Computed values

With MACE-MPA-0 (machine-learned potential), we obtain for cubic Au$_4$In$_7$Sn (space group P$\bar{4}$3m, No. 215) an E$_{form}$ of -0.2 eV atom⁻¹.